Relaxed structures from a DFT study of the reaction H2 → H* + H* (dissociative adsorption) on bare Au(111)

They can include metastable forms and reference structures, such as a clean host or a free molecule. Learned potentials proposed many of the starting structures, and made any amorphous part.

A slab (Au64H2), relaxed in r2SCAN+rVV10 with the first 32 atoms held:
66
Lattice="11.5975 0 0 -5.7987 10.0437 0 0 0 25" pbc="T T F"
Au 0 1.674 6
Au 2.899 1.674 6
Au 5.799 1.674 6
Au 8.698 1.674 6
Au -1.45 4.185 6
Au 1.45 4.185 6
Au 4.349 4.185 6
Au 7.248 4.185 6
Au -2.899 6.696 6
Au 0 6.696 6
Au 2.899 6.696 6
Au 5.799 6.696 6
Au -4.349 9.207 6
Au -1.45 9.207 6
Au 1.45 9.207 6
Au 4.349 9.207 6
Au 1.45 0.837 8.367
Au 4.349 0.837 8.367
Au 7.248 0.837 8.367
Au 10.148 0.837 8.367
Au 0 3.348 8.367
Au 2.899 3.348 8.367
Au 5.799 3.348 8.367
Au 8.698 3.348 8.367
Au -1.45 5.859 8.367
Au 1.45 5.859 8.367
Au 4.349 5.859 8.367
Au 7.248 5.859 8.367
Au -2.899 8.37 8.367
Au 0 8.37 8.367
Au 2.899 8.37 8.367
Au 5.799 8.37 8.367
Au 2.892 0.002 10.718
Au 5.791 0.002 10.717
Au 8.691 0.001 10.718
Au 11.591 0.004 10.718
Au 1.443 2.513 10.717
Au 4.342 2.512 10.718
Au 7.24 2.513 10.718
Au 10.138 2.513 10.717
Au -0.007 5.022 10.717
Au 2.893 5.024 10.717
Au 5.792 5.024 10.718
Au 8.69 5.024 10.718
Au -1.457 7.534 10.718
Au 1.442 7.534 10.717
Au 4.344 7.536 10.718
Au 7.242 7.535 10.717
Au -0.009 1.677 13.108
Au 2.89 1.676 13.109
Au 5.789 1.675 13.11
Au 8.689 1.675 13.109
Au -1.46 4.185 13.109
Au 1.441 4.187 13.107
Au 4.341 4.187 13.107
Au 7.24 4.185 13.109
Au -2.909 6.696 13.11
Au -0.009 6.696 13.106
Au 2.891 6.698 13.106
Au 5.792 6.698 13.108
Au -4.358 9.208 13.109
Au -1.46 9.208 13.108
Au 1.439 9.209 13.107
Au 4.34 9.209 13.108
H 0.258 8.266 18.663
H -0.365 8.667 18.656

A slab (Au64H2), relaxed in r2SCAN+rVV10 with the first 32 atoms held:
66
Lattice="11.5975 0 0 -5.7987 10.0437 0 0 0 25" pbc="T T F"
Au 0 1.674 6
Au 2.899 1.674 6
Au 5.799 1.674 6
Au 8.698 1.674 6
Au -1.45 4.185 6
Au 1.45 4.185 6
Au 4.349 4.185 6
Au 7.248 4.185 6
Au -2.899 6.696 6
Au 0 6.696 6
Au 2.899 6.696 6
Au 5.799 6.696 6
Au -4.349 9.207 6
Au -1.45 9.207 6
Au 1.45 9.207 6
Au 4.349 9.207 6
Au 1.45 0.837 8.367
Au 4.349 0.837 8.367
Au 7.248 0.837 8.367
Au 10.148 0.837 8.367
Au 0 3.348 8.367
Au 2.899 3.348 8.367
Au 5.799 3.348 8.367
Au 8.698 3.348 8.367
Au -1.45 5.859 8.367
Au 1.45 5.859 8.367
Au 4.349 5.859 8.367
Au 7.248 5.859 8.367
Au -2.899 8.37 8.367
Au 0 8.37 8.367
Au 2.899 8.37 8.367
Au 5.799 8.37 8.367
Au 2.892 0.002 10.718
Au 5.791 0.002 10.718
Au 8.69 0.002 10.718
Au 11.59 0.003 10.717
Au 1.443 2.513 10.717
Au 4.342 2.512 10.718
Au 7.24 2.513 10.718
Au 10.138 2.513 10.717
Au -0.008 5.024 10.717
Au 2.893 5.025 10.716
Au 5.791 5.024 10.718
Au 8.689 5.025 10.717
Au -1.458 7.535 10.718
Au 1.442 7.535 10.718
Au 4.343 7.536 10.717
Au 7.241 7.535 10.718
Au -0.01 1.676 13.106
Au 2.889 1.676 13.11
Au 5.788 1.676 13.111
Au 8.688 1.676 13.11
Au -1.461 4.188 13.107
Au 1.44 4.188 13.106
Au 4.339 4.187 13.108
Au 7.239 4.186 13.111
Au -2.909 6.697 13.111
Au -0.01 6.698 13.11
Au 2.89 6.699 13.108
Au 5.79 6.698 13.109
Au -4.359 9.209 13.109
Au -1.46 9.209 13.111
Au 1.438 9.21 13.11
Au 4.339 9.21 13.107
H -0.303 3.349 16.274
H 0.273 2.927 16.479

A slab (Au64H2), relaxed in r2SCAN+rVV10 with the first 32 atoms held:
66
Lattice="11.5975 0 0 -5.7987 10.0437 0 0 0 25" pbc="T T F"
Au 0 1.674 6
Au 2.899 1.674 6
Au 5.799 1.674 6
Au 8.698 1.674 6
Au -1.45 4.185 6
Au 1.45 4.185 6
Au 4.349 4.185 6
Au 7.248 4.185 6
Au -2.899 6.696 6
Au 0 6.696 6
Au 2.899 6.696 6
Au 5.799 6.696 6
Au -4.349 9.207 6
Au -1.45 9.207 6
Au 1.45 9.207 6
Au 4.349 9.207 6
Au 1.45 0.837 8.367
Au 4.349 0.837 8.367
Au 7.248 0.837 8.367
Au 10.148 0.837 8.367
Au 0 3.348 8.367
Au 2.899 3.348 8.367
Au 5.799 3.348 8.367
Au 8.698 3.348 8.367
Au -1.45 5.859 8.367
Au 1.45 5.859 8.367
Au 4.349 5.859 8.367
Au 7.248 5.859 8.367
Au -2.899 8.37 8.367
Au 0 8.37 8.367
Au 2.899 8.37 8.367
Au 5.799 8.37 8.367
Au 2.89 0.005 10.717
Au 5.789 0.005 10.718
Au 8.688 0.005 10.717
Au 11.588 0.006 10.717
Au 1.441 2.517 10.717
Au 4.34 2.516 10.717
Au 7.238 2.517 10.717
Au 10.138 2.517 10.717
Au -0.01 5.027 10.717
Au 2.89 5.028 10.717
Au 5.79 5.027 10.718
Au 8.688 5.028 10.717
Au -1.459 7.538 10.717
Au 1.44 7.538 10.718
Au 4.34 7.538 10.716
Au 7.239 7.538 10.717
Au -0.013 1.682 13.106
Au 2.886 1.682 13.108
Au 5.785 1.682 13.109
Au 8.684 1.682 13.107
Au -1.463 4.193 13.108
Au 1.436 4.193 13.108
Au 4.336 4.193 13.108
Au 7.235 4.192 13.109
Au -2.913 6.703 13.109
Au -0.013 6.704 13.108
Au 2.886 6.704 13.108
Au 5.786 6.704 13.108
Au -4.362 9.214 13.107
Au -1.463 9.214 13.109
Au 1.437 9.215 13.11
Au 4.335 9.214 13.106
H -0.623 1.545 15.928
H -0.469 1.365 16.635

A slab (Au64H2), relaxed in r2SCAN+rVV10 with the first 32 atoms held:
66
Lattice="11.5975 0 0 -5.7987 10.0437 0 0 0 25" pbc="T T F"
Au 0 1.674 6
Au 2.899 1.674 6
Au 5.799 1.674 6
Au 8.698 1.674 6
Au -1.45 4.185 6
Au 1.45 4.185 6
Au 4.349 4.185 6
Au 7.248 4.185 6
Au -2.899 6.696 6
Au 0 6.696 6
Au 2.899 6.696 6
Au 5.799 6.696 6
Au -4.349 9.207 6
Au -1.45 9.207 6
Au 1.45 9.207 6
Au 4.349 9.207 6
Au 1.45 0.837 8.367
Au 4.349 0.837 8.367
Au 7.248 0.837 8.367
Au 10.148 0.837 8.367
Au 0 3.348 8.367
Au 2.899 3.348 8.367
Au 5.799 3.348 8.367
Au 8.698 3.348 8.367
Au -1.45 5.859 8.367
Au 1.45 5.859 8.367
Au 4.349 5.859 8.367
Au 7.248 5.859 8.367
Au -2.899 8.37 8.367
Au 0 8.37 8.367
Au 2.899 8.37 8.367
Au 5.799 8.37 8.367
Au -0.01 0.019 10.728
Au 2.891 0.001 10.713
Au 5.798 0 10.714
Au 8.696 0.017 10.729
Au -1.455 2.518 10.731
Au 1.439 2.518 10.719
Au 4.343 2.521 10.711
Au 7.249 2.518 10.721
Au -2.885 5.009 10.737
Au -0.024 5.01 10.737
Au 2.873 5.018 10.724
Au 5.817 5.017 10.723
Au -1.455 7.534 10.713
Au 1.452 7.529 10.708
Au 4.346 7.529 10.701
Au 7.238 7.53 10.706
Au 2.91 1.671 13.094
Au 5.772 1.671 13.091
Au 4.342 4.204 13.105
Au -2.917 6.732 13.096
Au -0.002 6.731 13.095
Au 2.898 6.709 13.109
Au 5.78 6.708 13.111
Au -4.354 9.193 13.106
Au -1.459 9.216 13.109
Au 1.437 9.195 13.108
Au 4.342 9.186 13.107
Au 0.013 1.602 13.157
Au 8.674 1.602 13.154
Au 1.509 4.224 13.177
Au 7.171 4.228 13.183
Au -1.46 4.284 13.257
H 0.036 3.331 13.902
H 8.624 3.332 13.904

A slab (Au64H2), relaxed in r2SCAN+rVV10 with the first 32 atoms held:
66
Lattice="11.5975 0 0 -5.7987 10.0437 0 0 0 25" pbc="T T F"
Au 0 1.674 6
Au 2.899 1.674 6
Au 5.799 1.674 6
Au 8.698 1.674 6
Au -1.45 4.185 6
Au 1.45 4.185 6
Au 4.349 4.185 6
Au 7.248 4.185 6
Au -2.899 6.696 6
Au 0 6.696 6
Au 2.899 6.696 6
Au 5.799 6.696 6
Au -4.349 9.207 6
Au -1.45 9.207 6
Au 1.45 9.207 6
Au 4.349 9.207 6
Au 1.45 0.837 8.367
Au 4.349 0.837 8.367
Au 7.248 0.837 8.367
Au 10.148 0.837 8.367
Au 0 3.348 8.367
Au 2.899 3.348 8.367
Au 5.799 3.348 8.367
Au 8.698 3.348 8.367
Au -1.45 5.859 8.367
Au 1.45 5.859 8.367
Au 4.349 5.859 8.367
Au 7.248 5.859 8.367
Au -2.899 8.37 8.367
Au 0 8.37 8.367
Au 2.899 8.37 8.367
Au 5.799 8.37 8.367
Au -0.008 0.021 10.724
Au 2.892 0.002 10.709
Au 8.699 0 10.708
Au -1.456 2.533 10.742
Au 1.439 2.516 10.718
Au 4.343 2.514 10.709
Au 7.249 2.527 10.728
Au -2.883 5.011 10.725
Au -0.023 5.012 10.742
Au 2.877 5.017 10.723
Au 5.814 5.024 10.72
Au -1.464 7.521 10.728
Au 1.449 7.529 10.708
Au 4.355 7.529 10.703
Au 7.254 7.517 10.72
Au -0.001 10.042 10.71
Au 8.678 1.639 13.094
Au 2.908 1.667 13.094
Au 5.787 1.666 13.103
Au 4.355 4.187 13.098
Au 0.018 6.725 13.094
Au 2.907 6.71 13.106
Au 5.777 6.707 13.114
Au -4.351 9.198 13.098
Au -1.452 9.217 13.103
Au 1.443 9.207 13.106
Au 4.339 9.19 13.107
Au -0.001 1.592 13.163
Au 1.52 4.223 13.162
Au 7.189 4.16 13.173
Au -2.91 6.756 13.174
Au -1.469 4.191 13.306
H 0.045 3.319 13.91
H 8.646 5.052 13.993

A slab (Au64H2), relaxed in r2SCAN+rVV10 with the first 32 atoms held:
66
Lattice="11.5975 0 0 -5.7987 10.0437 0 0 0 25" pbc="T T F"
Au 0 1.674 6
Au 2.899 1.674 6
Au 5.799 1.674 6
Au 8.698 1.674 6
Au -1.45 4.185 6
Au 1.45 4.185 6
Au 4.349 4.185 6
Au 7.248 4.185 6
Au -2.899 6.696 6
Au 0 6.696 6
Au 2.899 6.696 6
Au 5.799 6.696 6
Au -4.349 9.207 6
Au -1.45 9.207 6
Au 1.45 9.207 6
Au 4.349 9.207 6
Au 1.45 0.837 8.367
Au 4.349 0.837 8.367
Au 7.248 0.837 8.367
Au 10.148 0.837 8.367
Au 0 3.348 8.367
Au 2.899 3.348 8.367
Au 5.799 3.348 8.367
Au 8.698 3.348 8.367
Au -1.45 5.859 8.367
Au 1.45 5.859 8.367
Au 4.349 5.859 8.367
Au 7.248 5.859 8.367
Au -2.899 8.37 8.367
Au 0 8.37 8.367
Au 2.899 8.37 8.367
Au 5.799 8.37 8.367
Au -0.008 0.02 10.723
Au 2.892 0.003 10.706
Au 5.793 0.002 10.707
Au 8.701 0.017 10.724
Au -1.447 2.527 10.725
Au 1.424 2.525 10.749
Au 4.342 2.514 10.706
Au 7.257 2.511 10.724
Au -2.882 5.011 10.745
Au -0.013 5.009 10.725
Au 2.878 5.018 10.723
Au 5.795 5.025 10.705
Au -1.446 7.523 10.724
Au 1.436 7.519 10.724
Au 4.342 7.536 10.703
Au 7.243 7.533 10.705
Au 2.901 1.672 13.101
Au 5.783 1.674 13.099
Au 4.349 4.182 13.1
Au 7.204 4.204 13.106
Au -2.939 6.723 13.106
Au 2.915 6.713 13.106
Au 5.788 6.701 13.105
Au -4.347 9.206 13.1
Au -1.459 9.218 13.098
Au 1.435 9.213 13.09
Au 4.341 9.183 13.106
Au 0.032 1.623 13.193
Au 8.642 1.658 13.168
Au 1.509 4.181 13.193
Au -0.015 6.75 13.169
Au -1.53 4.23 13.266
H 10.139 2.451 13.966
H 0.047 5.058 13.966

A slab (Au64H2), relaxed in r2SCAN+rVV10 with the first 32 atoms held:
66
Lattice="11.5975 0 0 -5.7987 10.0437 0 0 0 25" pbc="T T F"
Au 0 1.674 6
Au 2.899 1.674 6
Au 5.799 1.674 6
Au 8.698 1.674 6
Au -1.45 4.185 6
Au 1.45 4.185 6
Au 4.349 4.185 6
Au 7.248 4.185 6
Au -2.899 6.696 6
Au 0 6.696 6
Au 2.899 6.696 6
Au 5.799 6.696 6
Au -4.349 9.207 6
Au -1.45 9.207 6
Au 1.45 9.207 6
Au 4.349 9.207 6
Au 1.45 0.837 8.367
Au 4.349 0.837 8.367
Au 7.248 0.837 8.367
Au 10.148 0.837 8.367
Au 0 3.348 8.367
Au 2.899 3.348 8.367
Au 5.799 3.348 8.367
Au 8.698 3.348 8.367
Au -1.45 5.859 8.367
Au 1.45 5.859 8.367
Au 4.349 5.859 8.367
Au 7.248 5.859 8.367
Au -2.899 8.37 8.367
Au 0 8.37 8.367
Au 2.899 8.37 8.367
Au 5.799 8.37 8.367
Au 2.886 0.002 10.72
Au 5.794 0.003 10.71
Au 8.696 0.003 10.706
Au 11.594 0.004 10.714
Au -1.438 2.522 10.745
Au 1.44 2.506 10.719
Au 4.327 2.504 10.728
Au 7.247 2.515 10.705
Au -0.013 5.024 10.72
Au 2.895 5.025 10.71
Au 5.797 5.025 10.707
Au 8.694 5.025 10.714
Au -4.337 7.544 10.746
Au -1.459 7.527 10.719
Au 1.428 7.526 10.728
Au 4.348 7.538 10.705
Au 5.802 1.678 13.103
Au 8.67 1.669 13.106
Au 1.453 4.193 13.079
Au 4.346 4.198 13.105
Au 7.219 4.178 13.09
Au 2.904 6.701 13.102
Au 5.771 6.69 13.107
Au -1.447 9.214 13.079
Au 1.447 9.22 13.105
Au 4.32 9.2 13.089
Au -0.069 1.696 13.184
Au 2.954 1.71 13.17
Au -1.47 4.129 13.179
Au -2.968 6.717 13.185
Au 0.055 6.731 13.169
Au -4.37 9.151 13.18
H 1.423 0.837 13.887
H -1.477 5.86 13.887
